formula	symmetry	method	bulk modulus B<sub>0</sub> [GPa]
Al3 Co1 Cu2 Hf1 Li1 Sc1	Pm	DFT (PBEsol)	103
Sr3NiO	Pm-3m	LDA+U	50